| Formula | Symmetry | Functional | Bader partial charge averaged over Nb sites [e] | Bader partial charge averaged over Mn sites [e] |
|---|---|---|---|---|
| NbMn2 | Fd-3m, No. 227 | r2SCAN | 0.62 | -0.31 |